Compound; Space group; Method; Result
trigonal V3CoNi2Si3; No. 156; r2SCAN; "lattice parameter a 3.722 Å; lattice parameter c 10.04 Å"
cubic Mg4HfSnO8; No. 216; HSE06; lattice parameter a 8.589 Å